First-principles data

We ran PBE+rVV10L on CuIn2Te4 (space group I-4) (+2% biaxial strain in the (100) plane) and found that its mean density of states in a window of roughly ±0.2 eV centred on E_F is 0.531 states/eV per atom. We ran WC on ScCoGa5 (space group P4/mmm) and found that its mean density of states in a window of roughly ±0.2 eV centred on E_F is 0.304 states/eV per atom. We ran DFT (PBE) on WHfYbO6 (space group No. 99) and found that its mean density of states in a window of roughly ±0.2 eV centred on E_F is 0.629 states/eV per atom. When TiGe2TaO6 (space group No. 225) (external pressure of 16 GPa) is calculated with optB86b-vdW, the mean density of states in a window of roughly ±0.2 eV centred on E_F is 0.407 states/eV per atom. We ran DFT (PBE) on TiSi (space group No. 65) (+2% strain applied along the [010] axis) and found that its mean density of states in a window of roughly ±0.2 eV centred on E_F is 0.619 states/eV per atom, its E_strain is 1.689 meV per atom and its uniaxial stress σ (positive in tension) is 1.721 GPa. When NiMo5 (space group No. 65) (external pressure of 7.5 GPa) is calculated with SCAN, the mean density of states in a window of roughly ±0.2 eV centred on E_F is 0.866 states/eV per atom. When fluorite-type PtGa2 (space group Fm-3m) (on the lattice of PtAl2) is calculated with PW91, the mean density of states in a window of roughly ±0.2 eV centred on E_F is 0.399 states/eV per atom and the average band velocity magnitude at E_F is 10.23 10⁵ m/s. When Mn (space group No. 229) is calculated with revPBE (remark: not the ground state), the mean density of states in a window of roughly ±0.2 eV centred on E_F is 2.043 states/eV per atom, the average band velocity magnitude at E_F is 2.523 10⁵ m/s, the DOS spin polarization near E_F is 59.64 % and the maximum local spin moment is 0.896 μB. Experimentally, Mn (γ) has an ordered moment of 2.4 μB (for Mn, antiferromagnetic). We ran DFT (PBE) on RuHfSr2O6 (space group No. 87) and found that its mean density of states in a window of roughly ±0.2 eV centred on E_F is 0.266 states/eV per atom, its DOS spin polarization near E_F is -98.62 % and its maximum local spin moment is 1.067 μB. We ran WC on ordered TiSi0.5Ge0.5 (space group No. 10) (biaxially strained by -1.5% in the (001) plane) and found that its mean density of states in a window of roughly ±0.2 eV centred on E_F is 0.561 states/eV per atom. We ran DFT (LDA) on MoTiN (space group No. 156) and found that its mean density of states in a window of roughly ±0.2 eV centred on E_F is 0.398 states/eV per atom and its average band velocity magnitude at E_F is 5.034 10⁵ m/s. When Cr2Si (space group No. 164) (biaxially strained by -2.4% in the (11-20) plane, cell otherwise fixed) is calculated with DFT (PBE) (remark: doubtful), the mean density of states in a window of roughly ±0.2 eV centred on E_F is 0.856 states/eV per atom, the DOS spin polarization near E_F is -18.03 %, the maximum local spin moment is 1.221 μB, the E_strain is 19.35 meV per atom and the mean in-plane stress σ_∥ (positive = tensile) is -11.27 GPa. When Ga2ZnPt (space group No. 164) is calculated with DFT (PBE), the mean density of states in a window of roughly ±0.2 eV centred on E_F is 0.460 states/eV per atom, the average band velocity magnitude at E_F is 8.267 10⁵ m/s, the C11 is 78.31 GPa, the C12 is 79.93 GPa, the C13 is 67.04 GPa and the C33 is 172.6 GPa. When Bi4Mn2CaSr (space group No. 99) (+2.4% strain applied along the [100] axis) is calculated with DFT (PBEsol) (remark: not the ground state; doubtful), the mean density of states in a window of roughly ±0.2 eV centred on E_F is 0.693 states/eV per atom. When VTaTiSi6 (space group No. 3) is calculated with SCAN, the mean density of states in a window of roughly ±0.2 eV centred on E_F is 0.274 states/eV per atom. We ran rSCAN on Ga2IrLi (space group No. 225) (biaxially strained by +3% in the (001) plane, cell otherwise fixed) and found that its mean density of states in a window of roughly ±0.2 eV centred on E_F is 0.394 states/eV per atom and its average band velocity magnitude at E_F is 8.163 10⁵ m/s. We ran DFT (PBE) on LaHf2Zr (space group Pmm2) and found that its mean density of states in a window of roughly ±0.2 eV centred on E_F is 1.179 states/eV per atom, its average band velocity magnitude at E_F is 2.435 10⁵ m/s, its modulus of rigidity (Hill average) is 26.49 GPa, its E_Hill is 69.90 GPa, its Hill-averaged Poisson ratio is 0.319 and its longitudinal wave velocity of the polycrystalline aggregate is 3.261 km/s. We ran DFT (PBE) on CoMnSb2As2 (space group No. 6) (external pressure of 4 GPa) and found that its mean density of states in a window of roughly ±0.2 eV centred on E_F is 0.591 states/eV per atom, its DOS spin polarization near E_F is -48.18 % and its maximum local spin moment is 1.006 μB. When InZnLu6C2 (space group No. 123) (applied [001]–[110] shear of +1.5%) is calculated with PBE+D4, the mean density of states in a window of roughly ±0.2 eV centred on E_F is 0.679 states/eV per atom. We ran RPBE on Ga2AuAgO4 (space group No. 187) (remark: doubtful) and found that its mean density of states in a window of roughly ±0.2 eV centred on E_F is 0.038 states/eV per atom. We ran r²SCAN+D3(BJ) on SnPb2Ge3 (space group I-4m2) and found that its mean density of states in a window of roughly ±0.2 eV centred on E_F is 0.124 states/eV per atom. When RuMo (space group No. 187) (biaxially strained by +0.8% in the (0001) plane) is calculated with TPSS, the mean density of states in a window of roughly ±0.2 eV centred on E_F is 0.932 states/eV per atom and the average band velocity magnitude at E_F is 4.913 10⁵ m/s. When Sn3SSe2 (space group P-3m1) is calculated with LDA (VWN), the mean density of states in a window of roughly ±0.2 eV centred on E_F is 0.425 states/eV per atom. When NaTl-type CdLi (space group No. 227) is calculated with DFT (PBEsol), the mean density of states in a window of roughly ±0.2 eV centred on E_F is 0.326 states/eV per atom, the average band velocity magnitude at E_F is 10.40 10⁵ m/s, the modulus of rigidity (Hill average) is 18.83 GPa, the E_Hill is 49.22 GPa, the C11 is 50.83 GPa and the C12 is 38.35 GPa.